rev-vdW-DF2 predicts that hydrogen adatom on the (111) surface of iridium has a shortest interfacial H–Ir bond, adsorbate H to surface Ir of 1.60 Å.